DFT results

HCHO on clean TiN(100), coverage 0.86 per nm², intact
functional: r2SCAN+rVV10
d_min(C_ads-Ti_surf): 2.24 angstrom
d_min(O_ads-Ti_surf): 1.82 angstrom
largest C-O bond length change upon adsorption: 0.229 angstrom
largest C-H bond length change upon adsorption: -0.008 angstrom

SiICH3* on Si/Ti-terminated Ti5Si3(0001)
functional: rev-vdW-DF2
remark: the program warned about an electronic state
d_min(C–Ti), adsorbate C to surface Ti: 2.60 angstrom
d_min(H–Ti), adsorbate H to surface Ti: 2.09 angstrom
d_min(Si–Ti), adsorbate Si to surface Ti: 2.42 angstrom
d_min(I–Ti), adsorbate I to surface Ti: 2.80 angstrom
largest C-H bond length inside the adsorbate: 1.13 angstrom
d_C–Si of the adsorbed species: 1.92 angstrom

Al(NMe2)3 adsorbed on bare C54-TiSi2(001), coverage 0.64 per nm², intact
functional: r2SCAN+rVV10
remark: the thin slab distorts; the surface is metastable, as it has a lower form
d_min(C_ads-Ti_surf): 2.69 angstrom
d_min(Al_ads-Si_surf): 2.41 angstrom
d_min(N_ads-Ti_surf): 2.26 angstrom
d_min(H_ads-Ti_surf): 2.19 angstrom
largest Al-N bond length change upon adsorption: 0.175 angstrom
largest C-N bond length change upon adsorption: 0.035 angstrom